DFT results

| formula | symmetry | system | method | remark | result |
|---|---|---|---|---|---|
| Hg6SeTe5 | P3m1 | neutral Se interstitial, 36-atom cell, from the pure elements | PBEsol+D3(BJ) | doubtful: it includes the strain energy of another functional's geometry | defect formation energy 0.58 eV |
| Cd2 S1 Se1 | #186 | (10-10) facet, 7.3 Å thin film | PBEsol | - | ionization potential 5.69 eV |
| C5 Hf2 Nb1 Ta2 | #12 | - | PBEsol | - | density of states within about 0.4 eV of the Fermi level 0.287 states/eV per atom |
| O5 Ta1 V1 | #62 | neutral vanadium vacancy, 28-atom supercell | r²SCAN | doubtful: the cell, or its vacuum, may be too small for this result | largest spin moment on one atom 0.821 μB |
| Mo1 Se4 Ta1 | #187 | neutral Se-on-Mo antisite defect, 24-atom supercell | PBE+D3(BJ) | - | density of states within about 0.4 eV of the Fermi level 0.533 states/eV per atom |
| diamond (C) | - | (110) facet, 3.8 Å slab, dangling bonds saturated with H | vdW-DF2 | - | electron affinity 0.98 eV |
| TiNbGe4 | F222 | Ta substituting for Nb, 25% Ta | r²SCAN | - | lattice constant a 5.022 Å; lattice constant b 8.680 Å; lattice constant c 8.806 Å; mean distance from the doped site to its 10 nearest neighbours 2.800 Å; change in volume per atom 0.023 % |
| Mg1 O2 Zn1 | #166 | neutral F interstitial defect, 28-atom supercell | AM05 | - | net spin moment of the cell 1 μB; largest spin moment on one atom 0.470 μB |
| Ca1 Mg4 O24 Pb1 S6 | #147 | - | LAK | doubtful: it includes the strain energy of another functional's geometry | energy of mixing from CaMg2S3O12 and PbMg2S3O12 in the P63/m structure -3.607 meV/atom |
| Ga1 Ru3 | #194 | Al at the Ga position, on 1 of 6 sublattice sites | PBE | - | substitution energy -0.67 eV |
| GaAl4P5 | R3m | (11-20) surface, 5.8 Å film | SCAN | - | electron affinity 5.13 eV |
| As4 S3 Se3 | - | neutral Se vacancy (site 3 of 3) in a sheet, 30-atom simulation cell, with respect to the elemental phases | PBE | - | defect formation energy 1.04 eV |